Simulation summary

According to DFT (PBEsol), the CoAl (001) surface in C2/m, no. 12 (15.5 Å slab) (remark: doubtful) has a N(E) within ~0.2 eV of E$_{F}$ of 0.834 states/eV per atom and a spin polarisation in the vicinity of the Fermi level of -21.00 %.